DFT results

Task: estimate the r2SCAN+rVV10 result for niobium telluride (Nb3Te) (Pm-3n).
Answer: integrated solar absorptance A_sol of an optically flat surface 39 % and red-green coordinate a* minus yellow-blue coordinate b* -7

Task: estimate the r2SCAN meta-GGA result for TiB2 (titanium diboride) (R-3m).
Answer: net spin moment 0.0 Bohr magnetons per atom